Calculated properties

[PBE0-D3(BJ)] gas-phase reaction GeMe3(OtBu) → GeMe3(OH) + Me2C=CH2 (remark: not checked against measurements): reaction enthalpy ΔHr at T = 298 K = 60.2 kJ mol⁻¹, ΔS(298 K, 1 bar) for the reaction = 191 J/(mol K)
[ωB97M-V//PBE0-D3(BJ)] gas-phase reaction SeH(iBu) → SeH2 + Me2C=CH2 (remark: not checked against measurements): reaction enthalpy ΔHr at T = 298 K = 66.0 kJ mol⁻¹, G(products) − G(reactants) at 298 K and 1 bar = 22 kJ mol⁻¹, G(products) − G(reactants) at 500 K and 1 bar = -8 kJ mol⁻¹, G(products) − G(reactants) at 700 K and 1 bar = -39 kJ mol⁻¹